First-principles data

amorphous indium gallium zinc oxide with an atomic ratio of In:Ga:Zn = 5:1:6, In atom (bonded to 5 O; 3.82 Å from the defect) at an O vacancy holding one H (charge -1; as H on metal; the missing O was bonded to 2 In and 2 Zn; nearest metals In at 1.6 Å, In at 1.9 Å, In at 2.5 Å, Zn at 2.5 Å and Zn at 2.8 Å) by r2SCAN meta-GGA (remark: such values missed their lab check, which had only other elements; a learned potential made the glass; it may ionize in a larger cell; metals trap two of the electrons, and in HSE06 such forms are almost never as stable as charge +1; includes a lasting rearrangement of the glass) -> ¹¹⁵In NQCC (C_Q) 234 MHz, η (EFG) 0.80
AlHF₂ adsorbed on the Ir (111) facet by optB88-vdW//rev-vdW-DF2 (remark: the same calculation in rev-vdW-DF2 missed its lab check; a bond is so stretched that an adsorbate may be little more than its pieces) -> chemisorption or physisorption energy (negative if bound) -2.52 eV, ΔE_f (vs. Al(s), HF(g), H₂(g)) -5.02 eV
rutile TiO2 with 2 Al for Ti and 1 O vacancy in 8 formula units, lowest arrangement found, (100) film at +2% biaxial strain, space group P1, the ideal rutile cell's axes by r2SCAN+rVV10 (remark: not checked against measurements; undoped rutile TiO2 comes out much too soft; includes local shifts around the defects) -> average polar shift of Ti in the a direction 0.040 Å, site-averaged Ti polar displacement δ_b 0.045 Å, average polar shift of Ti in the c direction 0.058 Å, P_ion (formal charges) 14.4 μC/cm2
an isolated pair of neutral Mn and Co atoms, lowest electronic state found, spin-unrestricted by scalar-relativistic MP2 (remark: unlike r2SCAN's) -> difference between the numbers of majority- and minority-spin electrons at 0.25 Å 2, difference between the numbers of majority- and minority-spin electrons at 0.35 Å 0.00, difference between the numbers of majority- and minority-spin electrons at 0.9 Å 4, difference between the numbers of majority- and minority-spin electrons at 1.2 Å 0.00, difference between the numbers of majority- and minority-spin electrons at 1.3 Å 0.00, difference between the numbers of majority- and minority-spin electrons at 2 Å 8
clean copper (111) surface, reaction HBpin → C6H12BO2* + H* (by C-H scission; HBpin = pinacolborane), in-plane cell area 0.88 nm² by r2SCAN+rVV10 -> d_TS(C–H) of the bond cleaved in the reaction 1.74 Å, minimum possible magnitude of the transition state's imaginary frequency 950 cm^-1
amorphous indium gallium zinc oxide with an atomic ratio of In:Ga:Zn = 10:1:1, O atom (bonded to 3 In and 1 Ga; to 2 In and 1 Ga without the defect; 3.18 Å from the defect) at an O vacancy holding one H (charge +1; as H on metal; the missing O was bonded to 3 In; nearest metals In at 2.1 Å, In at 2.3 Å, In at 2.4 Å, In at 2.9 Å and Zn at 3.2 Å) by r2SCAN meta-GGA (remark: not checked against measurements; a learned potential made the glass; without the cell's charged background, about 0.2 eV higher per unit of positive charge; with the core hole its sign may differ) -> O 1s binding energy shift in the initial-state approximation, relative to the O mean in the pristine film 0.48 eV, ΔE_B(O 1s, initial state) with respect to the same site in the defect-free cell 0.24 eV
O interstitial in amorphous Ga-Zn-O (Ga:Zn = 2:1), peroxo site (q = 0 geometry), O(1)–Ga 1.85/1.97 Å, O(2)–Zn 2.03 Å, O(2)–Ga 2.13 Å, E_F = E_CBM, vs. ½O₂ by DD-PBE0 (remark: a learned potential made the glass; not checked against measurements, and a related check on crystals missed; a single hole may be bound too weakly; one site in one model) -> formation energy in charge state -1 0.07 eV
beta-gallium oxide, As on the O site, threefold-coordinated O site with two tetrahedral Ga neighbors, +1 charge state, free-carrier scattering neglected, directionally averaged by r2SCAN + T-matrix and Boltzmann transport (remark: this method missed its lab check on dopants that give free carriers; the defect's scattering is probably a little low) -> lattice heat conductivity for 1 × 10¹⁷ defects per cubic centimetre at 300 K 18.7 W/m-K, lattice thermal conductivity (LTC) with 1 × 10^18 defects/cm^3 at T = 300 K 18.6 W/m-K, phonon contribution to the thermal conductivity at 300 K with 1 × 10¹⁹ defects per cm³ 17.9 W/m-K, lattice thermal conductivity κ_L (300 K, 1e20 defects/cm³) 14.0 W/m-K, phonon thermal conductivity at 300 K and a defect density of 1 × 10²¹ cm⁻³ 7.50 W/m-K